low-density a-InGaZnO<sub>4</sub> model with ρ = 4.75 g·cm⁻³, O atom (neighbours Zn at 1.94 Å (which has 4 O), Zn at 1.94 Å (4 O), Zn at 1.98 Å (4 O), Zn at 2.05 Å (4 O)), non-defective cell, melt-quench realization 4, spectrum broadened by 1 eV, photon energies calibrated using the experimental ZnO peak
functional: r2SCAN with half a core hole
remark: not checked against measurements; a learned potential made the glass
peak absorption cross section at the oxygen K edge (1st peak out of 3): 0.93 Mb
O K-edge XAS peak cross-section (peak 2 of 3): 1.05 Mb
O K-edge XANES peak cross-section (peak 3 of 3): 0.53 Mb

amorphous gallium zinc oxide with an atomic Ga:Zn ratio of 2:1, O atom (neighbours Ga at 1.84 Å (which has 4 O), Ga at 1.86 Å (4 O), Zn at 1.91 Å (4 O)), non-defective cell, melt-quench realization 1, spectrum broadened by 1 eV, photon energies calibrated using the experimental ZnO peak
functional: r2SCAN with a full core hole
remark: not checked against measurements; a learned potential made the glass
absorption cross-section at the only O K-edge peak: 1.25 Mb

amorphous indium zinc oxide with an atomic In:Zn ratio of 5:1, O atom (neighbours In at 2.10 Å (which has 5 O), In at 2.12 Å (5 O), In at 2.30 Å (6 O), In at 2.31 Å (5 O); 2.43 Å from the defect) at an O vacancy (charge 0; the missing O was bonded to 4 In; nearest metals In at 1.9 Å, In at 2.3 Å, In at 2.5 Å, In at 2.7 Å and Zn at 3.1 Å), broadened by 1 eV, energy scale aligned to the experimental peak of ZnO
functional: r2SCAN with half a core hole
remark: not checked against measurements; a learned potential made the glass; it may ionize in a larger cell
peak absorption cross section at the oxygen K edge (1st peak out of 3): 1.05 Mb
O K-edge XAS peak cross-section (peak 2 of 3): 0.90 Mb
O K-edge XANES peak cross-section (peak 3 of 3): 0.78 Mb